Simulation summary

Formula & Symmetry & System & experimental value & Functional & Remark & Result \\
\hline
delta′-NTi2 & - & -1% (001) biaxial strain & - & r²SCAN & - & lowest optical phonon at the zone centre (negative if imaginary) 217.7 cm⁻¹ \\
Ag2BSe4Tl & #82 & - & - & HSE & - & computed smallest direct gap 1.032 eV \\
O16Sn3Zr5 & #1 & - & - & GGA-PBEsol & - & transverse speed of sound in a polycrystal 3.799 km/s; elastic Debye temperature 566.3 K \\
Ge2LaNiSn & #107 & with the lattice vectors of LaPtGe2Sn & - & HSE & - & computed band gap 0.00 eV \\
L12 GeMn3 & - & -1% (001) biaxial strain & unstrained GeMn3 (D0_22, I4/mmm): saturation moment per atom 0.23 μB (298 K, composition Mn3.4Ge) & GGA-PBEsol & - & net magnetic moment 1.25 μB/atom \\
AuIrTi4 & #123 & - & - & LDA & - & volume 15.3 Å³/atom \\
BaMoN2 & P4/nmm & on the lattice of BaSnN2 & - & r²SCAN & - & computed band gap 0.00 eV \\
HfGeTe & P4/nmm & on the lattice of HfGeSe & - & LDA & - & computed band gap 0.00 eV \\
Cd2S3Se3Zn4 & #156 & +1% (10-10) biaxial strain & - & r²SCAN & - & lowest optical phonon at the zone centre (negative if imaginary) 27.89 cm⁻¹ \\
Al2As3B2P & #8 & - & - & r²SCAN & - & mean electron effective mass 0.28 m_e \\
SbAsS2F2 & Pmn21 & - & - & rVV10 & without LO-TO splitting & highest zone-center phonon frequency 362 cm-1 \\
AuCd2InS4 & #121 & - & - & r²SCAN & - & lowest optical phonon at the zone centre (negative if imaginary) -26.72 cm⁻¹ \\